r2SCAN+rVV10 gives CoGa2 [P4/mmm] (+2% biaxial strain in (110), no Poisson relaxation) an average DOS within approximately ±0.2 eV of the Fermi level of 0.524 states/eV per atom, a Fermi-surface average of v_F of 5.403 10⁵ m/s, an orientationally averaged unscreened plasma frequency of 5.785 eV, a (ρλ)_avg over directions of 9.612 10⁻¹⁶ Ω m², an E(ε) − E(0) of 11.91 meV atom⁻¹ and an average in-plane normal stress (+ tensile, − compressive) of 6.244 GPa.
LDA gives IF (iodine(I) fluoride) [Cmcm] a calculated electronic band gap of 0.31 eV.
rev-vdW-DF2 gives La2YLuPSbBi2 [Pm] an average DOS within approximately ±0.4 eV of the Fermi level of 0.223 states/eV per atom and a ΔE_mix vs. P2/m La2Y2PSbBi2 and P2/m La2Lu2PSbBi2 of -0.331 meV atom⁻¹.
PBEsol predicts that Nb3VNi8 [Immm] (remark: doubtful: it relaxed to a cell whose proportions differ from the given one's by over 8%) has a polycrystalline longitudinal elastic wave velocity v_l of 5.878 km/s, a transverse acoustic velocity v_T in polycrystalline form of 2.659 km/s and a θ_D^el of 385.6 K.
LDA gives Mg4Rh4PbSi3 [I4mm] (remark: doubtful: it includes the strain energy of another functional's geometry) a formation enthalpy of -0.54 eV/atom.
rev-vdW-DF2 gives ordered GaTe0.5S0.5 [R3m] (under 2 GPa) a calculated electronic band gap of 0.36 eV.
vdW-DF3-opt1 predicts that TiMoSi [Ima2] has an atomic volume of 14.7 Å³/atom.
r²SCAN gives enargite-type copper(I) tetrathiophosphate (+1.6% biaxial strain in (001), no Poisson relaxation) a calculated lowest direct band-gap energy E_dir of 1.300 eV.